DFT results

Compound; Symmetry; Case; Theory; Remark; Result
polar orthorhombic (Pca21) Hf0.5Zr0.5O2 with Be on 3.12% of the cation sites and compensating vacancies on 1.56% of the O sites; -; stress-free, one quasi-random Zr16Hf15BeO63 cell, single domain, axis 1 the long one and 3 along the polarization as counted from fluorite; DFT-r2SCAN; not checked against measurements; "d33 -1.6 pm/V; d31 -3.3 pm/V; d32 -2.3 pm/V; d15 -3.2 pm/V; d24 7.9 pm/V; d33,f (clamped film, along c) -3.22 pm/V"
the gas-phase ligand exchange GeCl4 + Si2H6 → GeHCl3 + SiH3SiH2Cl; -; -; ωB97M-V//ωB97X-D3(BJ); -; "κ_Eckart (highest TS, 100 °C) 1.1; κ_Eckart (highest TS, 200 °C) 1; κ_Eckart (highest TS, 300 °C) 1; κ_Eckart (highest TS, 400 °C) 1"
amorphous In-Ga-Zn oxide (In:Ga:Zn = 1:2:1); -; "In atom (neighbours O at 2.04, 2.16 and 2.16 Å; nearest metal Ga at 2.88 Å; 1.89 Å from the defect) with the most spin in its sphere at an O vacancy (charge +1; the missing O was bonded to 1 In, 1 Ga and 1 Zn; nearest metals In at 1.9 Å, Zn at 2.0 Å, Ga at 2.6 Å, Ga at 3.7 Å and Ga at 3.9 Å)"; LAK on r²SCAN geometries; "a learned potential made the glass; this form is never the stable one in HSE06"; "l = 0 component of the spin population in the atom's PAW augmentation sphere 0.190 electrons; spin-up minus spin-down p occupancy of the atom's PAW sphere 0.114 electrons; d component of the site-projected spin magnetisation (PAW sphere) -0.012 electrons"
gaseous IrMeCl2⁻; -; anion of: dichloro(methyl)iridium; ωB97M-V//ωB97X-D3(BJ); -; ground-state multiplicity 2
monoclinic zirconium dioxide; P21/c; V_O–H_i complex, -2 charge state, spin-1/2, at the O site with 4 Zr neighbors at an average distance of 2.21 Å, near-C1 symmetry; r²SCAN on HSE06 geometries; -; "N↑ − N↓ summed over all H atoms 0.01 electrons; N↑ − N↓ summed over all O atoms 0.26 electrons; N↑ − N↓ summed over all Zr atoms 0.72 electrons"
polar orthorhombic (Pca21) ZrO2 with Y on 6.25% of the cation sites and compensating vacancies on 1.56% of the O sites; -; (001) film at -2% biaxial strain, one quasi-random Zr30Y2O63 cell; r²SCAN+rVV10; not checked against measurements; calculated energy gap (counting any defect levels) 3.75 eV
amorphous AlN; -; reaction Al-N + HF → Al-F + H-N of one molecule with one Al-N bond, at one 2.04 Å bond picked for a low transition state, with the attacked Al bonded to 4 N, and the leaving N to 4 Al at angles of 87°, 114° and 116° to the bond; PBE0-D3(BJ) on r²SCAN+rVV10 geometries; "a learned potential made the glass; the molecule falls apart with no barrier"; calculated zone-center band gap of the reacted supercell 4.35 eV
nickel monosilicide; Pnma; W_Ni; DFT-PBEsol; not checked against measurements; "ΔEf relative to the most stable W site (Ni-rich limit set by E_f = 0 for a native defect) 0.11 eV; ΔEf relative to the most stable W site (Si-rich limit set by E_f = 0 for a native defect) 0.00 eV; ΔEf relative to the most stable W site (midpoint chemical potentials) 0.00 eV"
reaction of the F⁻ anion with Si(OSiH3)3–OH (model compound for SiO2) that cleaves the Si–O linkage in water; -; associative pathway, 3 additional explicit waters, etchant concentration 1 mol/L; r²SCAN-D4/SMD//B3LYP-D4; "this method missed its lab check; the change with temperature is unreliable"; log10 of the Eyring rate constant per bond (s⁻¹) at 80 °C and 1 M etchant -0.6
zinc-blende GaAs; F-43m; Sb on As's site, neutral, 1e20 defects/cm³; PBEsol (partly with r²SCAN force constants) + T-matrix and Boltzmann transport; the same calculation in r2SCAN missed its lab check; "LTC at 300 K with the defect modelled solely by its mass difference ΔM 31.7 W/(m·K); κL (300 K, defect IFC perturbation only) 33.8 W/(m·K)"
amorphous Ga-Zn oxide (Ga:Zn = 5:1); -; "13 O atoms (those within 4 Å of the defect) at interstitial H (charge -1; as H on metal; nearest metals Ga at 1.7 Å, Ga at 2.0 Å, Ga at 2.5 Å, Zn at 2.9 Å and Ga at 3.1 Å)"; DFT-r2SCAN; "not checked against measurements; a learned potential made the glass; usually not the lowest form at this charge; without the cell's charged background, about 0.2 eV higher per unit of positive charge"; site-averaged initial-state O 1s CLBE shift relative to the same sites without the defect -0.25 eV
rock-salt TiN; Fm-3m; Ta migration by the vacancy mechanism, path: the lowest for long-range travel, on Ti's site, paired with a vacancy of Ti; DFT-PBEsol; not checked against measurements; "migration barrier Em 5.04 eV; activation volume for migration (positive when the barrier increases with pressure) 6.3 Å3; strain derivative of the migration barrier for biaxial strain in the (001) plane (tensile positive), minimum over orientations -379 meV/%; biaxial strain sensitivity of the activation energy for migration, (001) plane, tension positive, signed maximum over orientations -93 meV/%; minimum strain derivative of the migration barrier over orientations, uniaxial stress along [100] (tensile strain positive) -158 meV/%; max. dE_m/dε over orientations (uniaxial stress ∥ [100], tensile ε > 0) 80 meV/%"
amorphous InGaZnO4 of low density (5.53 g/cm³); -; O vacancy (charge +2); DFT-r2SCAN; "not checked against measurements; a learned potential made the glass; without the cell's charged background, about 0.2 eV higher per unit of positive charge; with the core hole its sign may differ; some sites include a lasting rearrangement of the glass"; "defect-induced change in the average initial-state 1s binding energy of the same oxygen atoms within 4 Å of the defect (mean across 32 sites) 0.20 eV; lowest of 32 per-site averages of the initial-state O 1s XPS binding energy shift for oxygen within 4 Å of the defect, with respect to the same atoms in its absence -0.04 eV; initial-state O 1s binding energy shift (averaged over O atoms within 4 Å of the defect, relative to the same atoms in the defect-free structure, maximum of 32 sites) 0.57 eV"
sapphire (aluminum oxide); -; F_O–V_Al complex, charge -1, spin 1/2, about C1 symmetry, nucleus: Al with 6 O at 1.83 to 1.99 Å, 1.93 Å from the atom with the most spin; PBEsol on HSE06 geometries; -; "²⁷Al quadrupolar coupling constant 3.25 MHz; net spin within the atom's Voronoi cell -0.003 electrons"
gas-phase reaction Pb(NEtMe)2 → Pb(NHMe)(NEtMe) + C2H4; -; -; transition-state theory on ωB97M(2)//PBE0-D3(BJ); not checked against measurements; "log10(k∞/s⁻¹) at 200 °C -14.6; log10(k∞/s⁻¹) at 300 °C -9.6; log10(k∞/s⁻¹) at 400 °C -6.2"
Sn-doped 4H-SiC (P6₃mc, 3.0×10²¹ cm⁻³, 6.25% of Si sites substituted); -; periodic neutral impurity centers of 3m symmetry, hexagonal site with a first shell of 4 C, pristine r2SCAN lattice vectors, non-SOC calculation; DFT-r2SCAN; "not checked against measurements; another form is close in energy, and other methods may prefer it"; "doping-induced shift of the lowest sublevel of the split valence band edge -0.431 eV; SW of the lowest VBM sublevel 20 %; doping-induced shift of the second-lowest VBM-derived level 0.141 eV; spectral weight (SW) of the second lowest of the levels split from the top of the valence band 74 %"
monoclinic hafnia; P21/c; Sr_Hf, total spin moment of 2 μB in the +2 charge state and 1 μB in the +1 charge state, with a metastable structure in the +2 charge state; DD-r²SCAN; -; "generalized coordinate change ΔQ, charge states +2/+1 3.60 amu^½ Å; maximum atomic displacement between charge states +2 and +1 0.18 Å"
the gas-phase reaction Mo(MeCp)(CO)(NO) + Si(OH)2(OSiH3)2 → MoH(OSi(OH)(OSiH3)2)(MeCp)(CO)(NO); -; "second reactant: a molecular model of a geminal silanol; surface modeled: silica"; r²SCAN-D4//ωB97X-D3(BJ); not checked against measurements; ΔH of reaction at 298 K -136.1 kJ mol⁻¹
two-atom system of uncharged V and Ag in free space; -; b = 0 trajectory on the lowest electronic state found, as a function of relative translational energy; scalar-relativistic PBE0; not checked against measurements; "minimum approach distance at an energy of 1 eV 1.966 Å; minimum approach distance at an energy of 3 eV 1.822 Å; minimum approach distance at an energy of 10 eV 1.580 Å; minimum approach distance at an energy of 30 eV 1.329 Å; minimum approach distance at an energy of 100 eV 1.050 Å; minimum approach distance at an energy of 300 eV 0.816 Å"
MoCl5* on O-precovered Mo(110), 6.2 O nm⁻²; -; periodic surface cell of 1.12 square nanometres; optB88-vdW//rev-vdW-DF2; "the same calculation in rev-vdW-DF2 missed its lab check on clean surfaces; the layer rearranges into a higher form than its reference, and a lower one may exist; it may split as it lands"; binding energy to the surface (negative if bound) -5.15 eV
dissociative electron capture by gaseous LaOCl to give LaCl⁻ and atomic oxygen; -; -; CCSD(T)//ωB97X-D3(BJ); not checked against measurements; reaction threshold energy from thermochemistry at 0 K 6.63 eV
gas-phase reaction Ag(OH) → Ag + OH; -; -; a collision-limit estimate on ωB97M-V//PBE0-D3(BJ); not checked against measurements; "log10(k∞,max/s⁻¹) at 200 °C -11.5; log10(k∞,max/s⁻¹) at 300 °C -6.8; log10(k∞,max/s⁻¹) at 400 °C -3.5"
amorphous In-Zn-O with In:Zn = 1:3; -; O atom (neighbours Zn at 1.89 Å (which has 4 O), Zn at 1.90 Å (4 O), Zn at 1.93 Å (4 O)), melt-quench model no. 3, without defects, 1 eV smearing, energy calibration from the experimental ZnO peak position; LAK with a full core hole on r²SCAN geometries; "not checked against measurements; a learned potential made the glass"; "cross section at the 1st of 4 maxima in the O K-edge NEXAFS spectrum 0.93 Mb; O K-edge absorption cross section at the 2nd of 4 peaks 0.92 Mb; O K-edge absorption cross section at the 3rd of 4 peaks 0.43 Mb; O K-edge XAS intensity at the top of peak 4 of 4 (as a cross section) 0.41 Mb"
Al2O3 on the Ga-terminated (001) face of GaAs; -; model's 48 As atoms bonded to four Ga in the GaAs in a stack; PBEsol on HSE06 geometries; "atoms' shifts narrowly missed their lab check; one small model of the interface"; "mean As 3d chemical shift (initial state) from the average binding energy in the bulk-like GaAs region -0.03 eV; lower end of the range of initial-state As 3d binding energy shifts from the average line inside the GaAs -0.40 eV; maximum initial-state chemical shift of the As 3d binding energy from its average inside the GaAs 0.13 eV"
conversion of adsorbed Rh(CH2CHCH2)2 and adsorbed oxygen into adsorbed Rh(CH2CHCH2) and adsorbed CH2CHCH2O on Rh(111); -; -; harmonic transition-state theory on optB88-vdW//rev-vdW-DF2; "the same calculation in rev-vdW-DF2 missed its lab check on barriers; only an estimate, as no saddle converged"; "common logarithm of the rate constant of the forward reaction in s⁻¹ per site, at 200 °C and unit coverages -2.1; common logarithm of the rate constant of the forward reaction in s⁻¹ per site, at 300 °C and unit coverages 0.5; common logarithm of the rate constant of the forward reaction in s⁻¹ per site, at 400 °C and unit coverages 2.4; log10 of the reverse reaction rate per site in s⁻¹ at unit coverages and 300 °C 5.6"
the reaction CF2C(O)CHC(CF3)O* → CF3CCHC(CF2)O* + O* on Al-terminated θ-CuAl2(001); -; -; harmonic transition-state theory on optB88-vdW//rev-vdW-DF2; "the same calculation in rev-vdW-DF2 missed its lab check on barriers; further bonds break past the saddle"; "log10 k_fwd (s⁻¹) at 200 °C 11.0; log10 k_fwd (s⁻¹) at 300 °C 11.4; log10 k_fwd (s⁻¹) at 400 °C 11.7; log10 of the reverse reaction rate per site in s⁻¹ at unit coverages and 300 °C -2.8"
dissociative electron capture by gaseous TeOBr2 to give TeOBr⁻ and atomic bromine; -; -; B2GP-PLYP-D3(BJ)//ωB97X-D3(BJ); "not checked against measurements; a ground state's spin is unsure"; reaction threshold energy from thermochemistry at 0 K -0.18 eV
gaseous S2Cl2; -; name: disulfur dichloride; ωB97M-V//ωB97X-D3(BJ); -; "Cl 3p contribution to the orbital occupied by the extra electron at the optimized anion geometry 52 %; S 3p contribution to the orbital occupied by the extra electron at the optimized anion geometry 44 %; r_rms (added-electron orbital, anion at its optimized geometry) 2.1 Å"
an isolated pair of neutral Rh and Hg atoms; -; lowest electronic state found, classical scattering by the repulsive part of the potential, by centre-of-mass energy; scalar-relativistic MP2; not checked against measurements; transport cross section at 100 eV 5.54 Å²
gaseous Cu(CO)3⁺; -; singlet, cation of: tricarbonylcopper; ωB97X-D3(BJ); -; "ZPE correction 0.609 eV; minimum harmonic frequency ω_min 58 cm-1; highest harmonic frequency 2342 cm-1"
diamond cubic silicon; -; As_Si–As_Si complex, charge 0, atom: As with 3 Si at 2.40 Å, part of the defect; HSE06 ΔSCF on r²SCAN geometries; "such values missed their lab check; one k-point can split like atoms by about 0.3 eV"; As 3d XPS chemical shift vs. As on the Si site (q = +1) -1.28 eV
HZO; Pc; N_O–W_Hf complex, polar orthorhombic phase, Hf and Zr in alternate (001) planes, charge +1, on the O site with 2 Hf at 2.04 to 2.13 Å and 1 Zr at 2.17 Å, atom: Hf with 6 O at 2.03 to 2.24 Å and 1 N at 2.30 Å, 2.3 Å from the defect; DFT-r2SCAN; -; "net Bader charge on Hf in the ground state 2.64 e; Bader charge difference Δq of Hf (defective minus pristine crystal) -0.02 e"